r²SCAN run on intermetallic Y3ScGa12 [P4/mmm] finished: ε″ (interband, 0.5 eV) = 60, ε″ (interband, 0.75 eV) = 23, ε″ (interband, 1 eV) = 19, ε″ (interband, 1.25 eV) = 36, ε″ (interband, 1.5 eV) = 43, ε″ (interband, 2 eV) = 34
r²SCAN run on intermetallic ScMg3Ag [C2/m] finished: ε″ (interband, 3 eV) = 11, ε″ (interband, 5 eV) = 3.3
r²SCAN run on intermetallic SrMgIrZn2 [P4/mmm] finished: ε″ (interband, 3 eV) = 9.8, ε″ (interband, 5 eV) = 6.4
r²SCAN run on intermetallic Ti2Ir [Cmcm] finished: ε″ (interband, 0.5 eV) = 39, ε″ (interband, 0.75 eV) = 42, ε″ (interband, 1 eV) = 40, ε″ (interband, 1.25 eV) = 38, ε″ (interband, 1.5 eV) = 40, ε″ (interband, 2 eV) = 31
r²SCAN run on scandium tin selenide Sc4SnSe3 [I4/mmm] finished: ε″ (interband, 3 eV) = 8.5, ε″ (interband, 5 eV) = 7.5
r²SCAN run on yttrium nickel carbide YNiC [P42/mmc] finished: ε″ (interband, 0.5 eV) = 9.2, ε″ (interband, 0.75 eV) = 23, ε″ (interband, 1 eV) = 17, ε″ (interband, 1.25 eV) = 16, ε″ (interband, 1.5 eV) = 17, ε″ (interband, 2 eV) = 12
r²SCAN run on Au4GeInSb2 [Fmmm] finished: ε″ (interband, 0.5 eV) = 62, ε″ (interband, 0.75 eV) = 38, ε″ (interband, 1 eV) = 33, ε″ (interband, 1.25 eV) = 34, ε″ (interband, 1.5 eV) = 25, ε″ (interband, 2 eV) = 28
r²SCAN run on Cr6GaSi [Pm-3] finished: ε″ (interband, 0.5 eV) = 62, ε″ (interband, 0.75 eV) = 36, ε″ (interband, 1 eV) = 30, ε″ (interband, 1.25 eV) = 34, ε″ (interband, 1.5 eV) = 33, ε″ (interband, 2 eV) = 26
r²SCAN run on intermetallic Y2NiIr [Amm2] finished: ε″ (interband, 0.5 eV) = 25, ε″ (interband, 0.75 eV) = 21, ε″ (interband, 1 eV) = 30, ε″ (interband, 1.25 eV) = 33, ε″ (interband, 1.5 eV) = 30, ε″ (interband, 2 eV) = 25
r2SCAN+rVV10 run on strontium cobalt zinc phosphide SrCoZnP [P4/nmm] finished: ε″ (interband, 0.5 eV) = 37, ε″ (interband, 0.75 eV) = 47, ε″ (interband, 1 eV) = 34, ε″ (interband, 1.25 eV) = 22, ε″ (interband, 1.5 eV) = 13, ε″ (interband, 2 eV) = 8.6
r²SCAN run on intermetallic Y2Ni5Zn5 [Pmmm] finished: ε″ (interband, 0.5 eV) = 83, ε″ (interband, 0.75 eV) = 47, ε″ (interband, 1 eV) = 35, ε″ (interband, 1.25 eV) = 25, ε″ (interband, 1.5 eV) = 18, ε″ (interband, 2 eV) = 11
r2SCAN+rVV10 run on LaNiBi2 [P4/nmm] finished: ε″ (interband, 0.5 eV) = 92, ε″ (interband, 0.75 eV) = 38, ε″ (interband, 1 eV) = 22, ε″ (interband, 1.25 eV) = 13, ε″ (interband, 1.5 eV) = 11, ε″ (interband, 2 eV) = 15
r²SCAN run on YAu2Ga2 [I4/mmm] finished: ε″ (interband, 0.5 eV) = 45, ε″ (interband, 0.75 eV) = 30, ε″ (interband, 1 eV) = 26, ε″ (interband, 1.25 eV) = 23, ε″ (interband, 1.5 eV) = 18, ε″ (interband, 2 eV) = 11
r²SCAN run on intermetallic Ni2Cu [P-3m1] finished: ε″ (interband, 0.5 eV) = 66, ε″ (interband, 0.75 eV) = 39, ε″ (interband, 1 eV) = 26, ε″ (interband, 1.25 eV) = 28, ε″ (interband, 1.5 eV) = 24, ε″ (interband, 2 eV) = 18
r²SCAN run on erbium ruthenium carbide Er10Ru10C19 [Cm] finished: ε″ (interband, 3 eV) = 15, ε″ (interband, 5 eV) = 8.6
r²SCAN run on intermetallic NbPd6Au2 [P42/mnm] finished: ε″ (interband, 0.5 eV) = 52, ε″ (interband, 0.75 eV) = 42, ε″ (interband, 1 eV) = 44, ε″ (interband, 1.25 eV) = 39, ε″ (interband, 1.5 eV) = 37, ε″ (interband, 2 eV) = 33